1. HgTa8Se (space group P4mm): r²SCAN+rVV10 mean atomic volume 19 Å³/atom